| Compound | Space group | Case | Functional | Remark | Average DOS within approximately ±0.2 eV of the Fermi level [states/eV per atom] |
|---|---|---|---|---|---|
| YZnGa3 | I4mm | (100) surface, 6.2 Å film | DFT (PBEsol) | doubtful | 0.588 |